Calculated properties

| Formula | Symmetry | Method | Result |
|---|---|---|---|
| francium niobium chloride (FrNbCl₆) | #15 | r2SCAN+rVV10 | average Bader volume per Fr atom 39.5 Å3; average Bader volume per Nb atom 10.7 Å3; average Bader volume per Cl atom 30.1 Å3 |
| MgNbFe4 | F-43m | r2SCAN | average Bader volume per Mg atom 5.3 Å3; average Bader volume per Nb atom 16.7 Å3; average Bader volume per Fe atom 14.7 Å3 |
| aurostibite (gold diantimonide) | - | r2SCAN | average Bader volume per Au atom 24.0 Å3; average Bader volume per Sb atom 26.2 Å3 |
| La₂PtCu intermetallic | #11 | r2SCAN | average Bader volume per La atom 23.8 Å3; average Bader volume per Pt atom 30.5 Å3; average Bader volume per Cu atom 22.8 Å3 |
| Ba2HgWO6 | C2/m | r2SCAN | average Bader volume per Ba atom 22.9 Å3; average Bader volume per Hg atom 16.9 Å3; average Bader volume per W atom 8.5 Å3; average Bader volume per O atom 13.3 Å3 |
| PaBiCl₂F₆ | #59 | r2SCAN+rVV10 | average Bader volume per Bi atom 20.0 Å3; average Bader volume per Pa atom 15.7 Å3; average Bader volume per Cl atom 30.5 Å3; average Bader volume per F atom 15.3 Å3 |
| SrPd intermetallic | #63 | r2SCAN | average Bader volume per Sr atom 20.9 Å3; average Bader volume per Pd atom 33.4 Å3 |
| Cm₂TeS₂ | #164 | r2SCAN+rVV10 | mean atomic basin volume of curium from Bader analysis 20.6 Å3; average Bader volume per Te atom 41.4 Å3; average Bader volume per S atom 27.6 Å3 |